First-principles data

Calculations on Zr3Rh4Ge4 (zirconium rhodium germanide) (Immm) with r2SCAN meta-GGA yield an occupation n_4p per Ge atom of 2.9 and a band center ε_4p − EF of occupied Ge states of -3.73 eV. With r2SCAN meta-GGA, we obtain for Er2Pd2Pb intermetallic (P4/mbm) an occupation n_5d per Er atom of 2.0, a band center ε_5d − EF of occupied Er states of -2.62 eV, an occupation n_4d per Pd atom of 9.3, a band center ε_4d − EF of occupied Pd states of -3.49 eV, an occupation n_6s per Pb atom of 1.5 and a band center ε_6s − EF of occupied Pb states of -8.96 eV. With r2SCAN meta-GGA, we obtain for Ba3Au2In4 intermetallic (C2/m) an occupation n_5p per In atom of 2.5 and a band center ε_5p − EF of occupied In states of -1.72 eV. Calculations on IrPt5 intermetallic (C2/m) with r2SCAN meta-GGA yield an occupation n_5d per Ir atom of 7.8, a band center ε_5d − EF of occupied Ir states of -3.42 eV, an occupation n_5d per Pt atom of 8.9 and a band center ε_5d − EF of occupied Pt states of -3.61 eV. With r2SCAN meta-GGA, we obtain for β-Rh2As an occupation n_4d per Rh atom of 8.3, a band center ε_4d − EF of occupied Rh states of -2.61 eV, an occupation n_4s per As atom of 1.5, a band center ε_4s − EF of occupied As states of -12.69 eV, an occupation n_4p per As atom of 3.3 and a band center ε_4p − EF of occupied As states of -5.38 eV. Calculations on Cr3Fe4 intermetallic (I4/mmm) with r2SCAN meta-GGA yield an occupation n_3d per Cr atom of 5.1, a band center ε_3d − EF of occupied Cr states of -2.81 eV, an occupation n_3d per Fe atom of 6.7 and a band center ε_3d − EF of occupied Fe states of -3.07 eV. Calculations on maghrebite (MgAl2(AsO4)2(OH)2·8H2O) with r2SCAN meta-GGA yield an occupation n_3p per Al atom of 0.7, a barycentre of the filled part of the Al 3p band referenced to the valence band edge Ev of -4.18 eV, an occupation n_1s per H atom of 0.4, a barycentre of the filled part of the H 1s band referenced to the valence band edge Ev of -6.48 eV, an occupation n_4s per As atom of 0.5 and a barycentre of the filled part of the As 4s band referenced to the valence band edge Ev of -8.33 eV. With r2SCAN meta-GGA, we obtain for W7Mo5 intermetallic (C2/m) an occupation n_5d per W atom of 4.9, a band center ε_5d − EF of occupied W states of -3.18 eV, an occupation n_4d per Mo atom of 5.2 and a band center ε_4d − EF of occupied Mo states of -3.08 eV.